Simulation summary

W₂MoSi₆ (space group C222), (001) facet, 6.6 Å thick layer | PBEsol | nearest-neighbor distance averaged over all atoms: 2.522 Å | film thickness measured between the outermost atomic centers: 4.517 Å | minimum distance between any two atoms: 2.440 Å